DFT results

Within DFT-r2SCAN, Ti5Te (space group C2/m) (no spin) is found to have a formation energy per atom of -0.23 eV/atom.
SrCu3As2 (space group C2/m) was studied in r²SCAN+rVV10, where its elongation of the Wulff shape equals 1.05, its flatness of the crystal's equilibrium form equals 1.096, its dominant facet family's share of the equilibrium crystal shape (ECS) area equals 22 %, its average surface energy of the equilibrium crystal shape equals 0.93 J m⁻², its nanoparticle formation energy (size 5 nm) equals -0.380 eV/atom and its Wadell sphericity of the Wulff polyhedron equals 0.94.
Within DFT-r2SCAN, ZnHfF6 (space group R-3) is found to have a modulus of rigidity of 24 GPa and an E of 45 GPa.
the La4InSb2 (301) surface (space group I-42d) was studied in r²SCAN+rVV10, where its surface energy σ equals 0.98 J m⁻².
Within DFT-r2SCAN, the WNiP (11-21) surface (space group P-62m) (no spin) is found to have a surface energy σ of 1.71 J m⁻².
Y2Ti3O9 (space group Pnma) was studied in DFT-HSE06, where its computed bandgap equals 3.93 eV.
Ba3Pt2Zn2As4 (space group C2/m) was studied in DFT-r2SCAN, where its volume per atom equals 24.5 Å³ per atom.
Within the study of a defect (r²SCAN+rVV10, against HSE06's band edges), interstitial Ni in Bi4Te3Se3 (space group R3m) is found to have an E_f(defect) at EF = (EV + EC)/2 for the most favorable chemical potentials of 0.71 eV and a midgap interstitial formation energy E_form relative to the elemental phase of 0.64 eV.